Calculated properties

Na2Ca2Ta3O10 (I4/mmm), r2SCAN structure / HSE06 + Boltzmann transport with a constant mean free path (remark: the same calculation in r2SCAN missed its lab check; the mean Hall coefficient's sign depends on the scattering that is assumed; may not be converged; so anisotropic that a polycrystal's value can lie far from the mean; numerically unsure, as it hardly conducts in one direction) / ordinary weak-field Hall coefficient at 295 K (negative if electron-like) (field along a): -38.2 ×10⁻¹⁰ m³/C / ordinary weak-field Hall coefficient at 295 K (negative if electron-like) (field along c): -13.9 ×10⁻¹⁰ m³/C / ordinary weak-field Hall coefficient at 295 K (negative if electron-like) (averaged over directions): -30.1 ×10⁻¹⁰ m³/C
Li₂La₂Si₃ (Cmcm), r²SCAN geometry, a < c < b setting / r2SCAN + Boltzmann transport with a constant mean free path (remark: this method missed its lab check; the mean Hall coefficient's sign depends on the scattering that is assumed; the bands' parts of the mean Hall coefficient nearly cancel, so unequal scattering could change even its sign; so anisotropic that a polycrystal's value can lie far from the mean) / ordinary weak-field Hall coefficient at 295 K (negative if electron-like) (field along a): -42.0 ×10⁻¹⁰ m³/C / ordinary weak-field Hall coefficient at 295 K (negative if electron-like) (field along b): 7.85 ×10⁻¹⁰ m³/C / ordinary weak-field Hall coefficient at 295 K (negative if electron-like) (field along c): 9.22 ×10⁻¹⁰ m³/C / ordinary weak-field Hall coefficient at 295 K (negative if electron-like) (averaged over directions): -8.32 ×10⁻¹⁰ m³/C
Ti₅Ge₃ (P6₃/mcm), cell and coordinates from the r²SCAN meta-GGA / LAK + Boltzmann transport with a constant relaxation time (remark: the same calculation in r2SCAN missed its lab check on Hall coefficients for a constant mean free path; a component's sign depends on the scattering that is assumed) / ordinary weak-field Hall coefficient at 295 K (negative if electron-like) (field along a): 0.785 ×10⁻¹⁰ m³/C / ordinary weak-field Hall coefficient at 295 K (negative if electron-like) (field along c): 9.53 ×10⁻¹⁰ m³/C / ordinary weak-field Hall coefficient at 295 K (negative if electron-like) (averaged over directions): 3.70 ×10⁻¹⁰ m³/C
L12 Al3Lu (Pm-3m), r2SCAN structure / r2SCAN + Boltzmann transport with a constant mean free path (remark: this method missed its lab check) / ordinary weak-field Hall coefficient at 295 K (negative if electron-like): -0.884 ×10⁻¹⁰ m³/C